Computed values

Formula, Symmetry, System, Theory, Average outward movement of the atoms coordinating the defect site [Å], Largest atomic shift in the host crystal [Å]
tetragonal WMo8 intermetallic, "I4/mmm, no. 139", "neutral V_Mo (next to 6 Mo and 2 W), supercell of 27 atoms", r2SCAN, -0.003, 0.019